Computed values

Calculations on a W atom occupying an Al lattice site in wurtzite aluminium nitride (charge +2, spin 1/2, about Cs symmetry, nucleus: Al with 4 N at 1.86 to 1.94 Å, 3.08 Å from the atom with the most spin) with DD-PBE0 on HSE06 geometries (remark: the isotropic part lacks core polarization) yield a ²⁷Al isotropic hyperfine coupling constant of 39.8 MHz and a ²⁷Al dipolar hyperfine coupling b (A∥ = a_iso + 2b) of 2.30 MHz. With optB88-vdW//rev-vdW-DF2, we obtain for CH3CH(CH3)OH* → CH3CH(CH3)O* + H* on Rh(111) with 1.3 hfac ligands per nm² preadsorbed (1.57 nm² cell, hfac: hexafluoroacetylacetonate) (remark: the same calculation in rev-vdW-DF2 missed its lab check on clean surfaces' barriers; the barrier may be too high, as the path starts above the reactants' lowest state; any barrier to entering the layer is left out) an ETS relative to the gas-phase reactant of -0.26 eV. With HSE06 on r²SCAN+rVV10 geometries, we obtain for polar orthorhombic (Pca21) HfO2 with Ca on 6.25% of the cation sites and compensating vacancies on 3.12% of the O sites ((111)-oriented film at 0% epitaxial strain, biaxial, one Hf30Ca2O62 special quasirandom structure, uniform switching in which polar layers become spacers and vice versa) a calculated energy gap (at the transition state) of 5.43 eV. With PBEsol on HSE06 geometries, we obtain for a vanadium atom occupying a Hf lattice site in baddeleyite-type hafnium(IV) oxide (charge -1, spin 1, about C1 symmetry, nucleus: Hf with 7 O at 2.07 to 2.26 Å, 3.39 Å from the atom with the most spin, mean of 2 alike) a site spin magnetisation (Voronoi-cell integration) of 0.004 electrons. Calculations on the bound H–vacancy pair, with the vacancy on the N site, in Ta5N6 (P63/mcm) (H adjacent to 4 Ta) with RPBE on rescaled r²SCAN geometries (remark: not checked against measurements; the real crystal is probably full of vacancies, unlike this ideal one) yield an interstitial H–vacancy binding energy without zero-point correction (positive = attractive) of 1.16 eV and a H–vacancy binding energy (relative to interstitial H, positive for attraction, with r2SCAN ZPE correction) of 1.31 eV. Calculations on an O vacancy with added NH near the interface of Al2O3 on Al0.25Ga0.75N(0001) (0.8 Å into the amorphous Al2O3 from interface 1, the Ga face, (0001), of Al0.25Ga0.75N against Al2O3) with DFT-HSE06 (remark: one site in one model; a nearby site is lower; a lower state of another sort isn't counted; a lower structure may be missing; not checked against measurements) yield a reaction energy for passivation exchanging atoms with gas-phase N2 and H2, Fermi level at mid-gap of Al0.25Ga0.75N, exothermic negative of -1.36 eV and a passivation reaction energy (negative if exothermic) from NH3, releasing H2 (Fermi level at mid-gap of Al0.25Ga0.75N) of -0.25 eV. With DFT-r2SCAN, we obtain for a Ga atom (neighbours O at 1.80, 1.84, 1.85 and 1.94 Å; nearest metal Ga at 2.96 Å; 2.4 Å from the defect) at interstitial H (charge +1; as a hydroxyl; nearest metals Ga at 2.3 Å, Ga at 2.4 Å, Ga at 2.4 Å, Ga at 2.5 Å and Ga at 2.9 Å) in Ga2O3 (amorphous) (remark: not checked against measurements; a learned potential made the glass; without the cell's charged background, about 0.2 eV higher per unit of positive charge; with the core hole its sign may differ) a Ga 1s XPS binding energy shift (initial-state approximation) referenced to the mean of all Ga sites in the defect-free film of 0.00 eV and an initial-state gallium 1s core-electron binding energy minus that of the same atom without the defect of 0.52 eV. With r²SCAN + T-matrix and Boltzmann transport, we obtain for a Pb atom occupying a Si lattice site in beta-trisilicon tetranitride (neutral defects, 1 × 10²⁰ cm⁻³, directionally averaged) (remark: this method missed its lab check; this method makes the pure crystal's conductivity far too high) a defect-induced thermal resistivity at 300 K of 14 m K/kW. Calculations on polar orthorhombic (Pca21) Hf0.5Zr0.5O2 with Sr on 3.12% of the cation sites, compensating vacancies on 1.56% of the O sites and uncompensated vacancies on 1.56% of the O sites (stress-free, one quasi-random Zr16Hf15SrO62 cell) with DFT-PBEsol (remark: not checked against measurements) yield a cell length a of 5.233 Å, a cell length b of 5.047 Å and a unit-cell parameter c of 5.083 Å. Calculations on the reaction AlH3(N(CH3)3)* → AlH2(N(CH3)3)* + H* on Al-terminated Al3Ta(110) precovered with 17.2 Al per nm² (lateral cell area: 1.4 nm²) with RPBE//rev-vdW-DF2 (remark: the clean surface's value is doubtful) yield an ETS(covered) − ETS(clean), both relative to the gas phase of 0.98 eV. With DFT-r2SCAN, we obtain for a Ga atom (bonded to 4 O; 3.07 Å from the defect) at an O vacancy (charge 0; the missing O was bonded to 1 In, 1 Ga and 1 Zn; nearest metals Ga at 1.7 Å, Zn at 1.7 Å, In at 2.9 Å, Ga at 3.1 Å and Ga at 3.2 Å) in amorphous indium gallium zinc oxide with an atomic ratio of In:Ga:Zn = 1:2:1 (remark: such values missed their lab check; a learned potential made the glass; includes a lasting rearrangement of the glass; the sign means little, as η is near 1) a ⁷¹Ga C_Q of 13.0 MHz and an asymmetry ηQ of the quadrupole coupling tensor of 0.97. Calculations on a surface N atom (bonded to 5 Ti, and to Hf of the adsorbate; 0.1 Å above the adsorbate-free surface's top heavy atom) beside the adsorbed product of the step Hf(NMe2)3* → Hf(NMe2)2* + NMe2* (earlier: Hf(NMe2)4 dissociates at its bond to NMe2) on bare, unpassivated (100) TiN (adsorbate coverage of 0.86 per nm²) with PBEsol ΔSCF on r²SCAN+rVV10 geometries (remark: its lab check passed, but had no case like this; the program warned about the relaxation's electronic state; the product may have lower forms) yield a N 1s core-level binding energy relative to EF (calibrated against one experimental peak) of 397.40 eV and a ΔBE(N 1s) vs. the substrate peak of -0.04 eV. Calculations on an O atom (bonded to 4 Al at 1.81 to 2.13 Å; 2.3 Å from the defect's centre; 5.0 Å into the amorphous Al2O3 from the interface at the Si face (0001) of 4H-SiC) at an O vacancy (charge 0; 5.3 Å into the amorphous Al2O3 from the interface at the C face (000-1) of 4H-SiC) in a stack of 4H-SiC(0001) with an overlayer of Al2O3 with PBEsol ΔSCF on HSE06 geometries (remark: atoms' shifts narrowly missed their lab check; one small model of the interface; not converged with the cell's size) yield an O 1s core-level shift relative to the same atom in the defect-free structure of 0.11 eV and an initial-state O 1s binding energy shift relative to the same atom in the defect-free structure of 0.33 eV. Calculations on the third intermediate in the aqueous cleavage of the Si-O bond of Si(OH)F2-OSi(OH)3 (a cluster model of SiO2) by F⁻ with NH4⁺ (3 further explicit waters, etchant at 1 mol/L, its parts already together, associative path; at this point: adduct) with ωB97M-V/SMD//B3LYP-D4 yield a Si–O(leaving group) Wiberg bond index of 0.32, an IAO net charge q(Si) of the central atom of 1.94 e and a q_IAO(leaving O) of -0.86 e. With DD-r²SCAN, we obtain for interstitial H in cubic gallium monophosphide (overall spin moment 0 μB when the defect charge is +1, 1 μB when it is 0, metastable arrangement when it is 0) (remark: one charge is never the lowest (negative U); such values missed their lab check) a vertical transition energy for radiative electron capture, initial charge state +1 of 0.43 eV, a vertical excitation energy from the defect level to the CBM, initial charge state 0 of 1.02 eV, a vertical emission energy for recombination of a valence band hole with the defect in charge state 0 of 1.34 eV and a vertical valence-band-to-defect transition energy, initial charge +1 of 1.92 eV. Calculations on a Zn atom (with a share of the trapped electrons; neighbours O at 1.99, 2.04 and 2.09 Å; nearest metal Ga at 2.36 Å; 4.92 Å from the defect) at interstitial H (charge -1; as a hydroxyl; nearest metals Zn at 2.4 Å, Ga at 2.4 Å, Ga at 2.6 Å, Ga at 2.8 Å and Zn at 3.1 Å) in amorphous In-Ga-Zn oxide (In:Ga:Zn = 1:3:6) with HSE06 on r²SCAN geometries (remark: such values missed their lab check; a learned potential made the glass; metals trap two of the electrons, and in HSE06 such forms are almost never as stable as charge +1) yield a ⁶⁷Zn quadrupole coupling constant (C_Q) of 31.1 MHz and an asymmetry ηQ of the quadrupole coupling tensor of 0.55. Calculations on a B atom occupying a Si lattice site adjacent to a C vacancy in 3C-carborundum (3C polytype, charge +1, C3v symmetry, local vibrational mode: the only one, mostly of atoms other than the defect's B, 2-fold degenerate, in a phonon gap) with RPBE at r²SCAN's lattice (remark: its lab check passed, but had no case like this) yield a harmonic frequency ω of 691 1/cm. Calculations on the surface reaction AlO(ads) → Al(ads) + O(ads) on Al/Ru-terminated RuAl(110) with RPBE//rev-vdW-DF2 yield a barrier height from the adsorbed reactant to the transition state of 0.23 eV. Calculations on a Ga atom (bonded to 5 O; 3.73 Å from the defect) at an O vacancy holding two H (charge +2; as one H on metal and a hydroxyl; the missing O was bonded to 2 In and 2 Zn; nearest metals In at 1.9 Å, Zn at 2.1 Å, Zn at 2.2 Å, In at 2.6 Å and Zn at 3.7 Å) in amorphous indium gallium zinc oxide with an atomic ratio of In:Ga:Zn = 5:1:3 with DFT-r2SCAN (remark: such values missed their lab check; a learned potential made the glass; the sign means little, as η is near 1) yield a ⁷¹Ga C_Q of -9.5 MHz and an asymmetry ηQ of the quadrupole coupling tensor of 0.91. With PBEsol ΔSCF on r²SCAN geometries, we obtain for a C atom occupying an As lattice site adjacent to interstitial H in c-boron monoarsenide (charge 0, atom: As with 4 B at 2.04 to 2.08 Å, 2.7 Å from the defect) (remark: such values missed their lab check; one k-point can split like atoms by about 0.3 eV) an EB(As 3d) − EB(As 3d, perfect crystal) of 0.12 eV. With DD-r²SCAN, we obtain for substitutional Al adjacent to interstitial O in diamond cubic elemental silicon (Fd-3m) (total magnetization (μB): 0 for q = +1, 1 for q = 0) (remark: one charge is never the lowest (negative U)) a generalised configuration coordinate offset ΔQ between the +1 and 0 charge states of 6.43 amu^½ Å and a largest single-atom relaxation between charge states +1 and 0 of 0.64 Å. Calculations on an O atom (bonded to 1 In and 2 Ga; 3.16 Å from the defect) at an O vacancy holding one H (charge +1; as H on metal; the missing O was bonded to 1 In, 1 Ga and 1 Zn; nearest metals Ga at 1.9 Å, In at 2.1 Å, Zn at 2.2 Å, Ga at 3.5 Å and Zn at 3.6 Å) in amorphous indium gallium zinc oxide with an atomic ratio of In:Ga:Zn = 1:4:1 with LAK on r²SCAN geometries (remark: such values missed their lab check; a learned potential made the glass) yield a C_Q(¹⁷O) of 4.41 MHz. With rev-vdW-DF2//r²SCAN+rVV10, we obtain for the etch step (*N)(*O)2SiF + HCl(g) → (*O)2SiClF···*NH (HCl adding across the Si-N back bond) on amorphous Si2N2O with 1.7 NH2, 3.4 OH and 3.4 NH per nm² (at the Si that starts bonded to F at 1.59, O at 1.62, O at 1.62 and N at 1.70 Å, 1.18 nm² cell) (remark: not checked against measurements; a proton is already shared or passed in the adsorbed state; one patch of a glass that a learned potential made; one site of one small amorphous model; the surface is metastable, as it has a lower form) an energy of adsorption before reaction (negative = favourable) of -0.70 eV. Calculations on the band of the rock of CH3 bonded to C (mixed with the wag of CH2 bonded to C and Mo; the lower in wavenumber of 2 such; one mode per cell) at the reacting site after the step O-MoCl4* + BEt3 → O-MoEtCl3* + BEt2Cl (earlier: MoCl5 binds at O-H and loses Cl as HCl) on α-cristobalite SiO2(101) surface with 4.9 single silanol groups per nm² (A_cell = 1.6 nm²) with r²SCAN+rVV10 (remark: such values missed their lab check in r2SCAN+rVV10; the product may have lower forms) yield a harmonic frequency ω of 902 1/cm and a harmonic frequency with H replaced by D of 666 1/cm.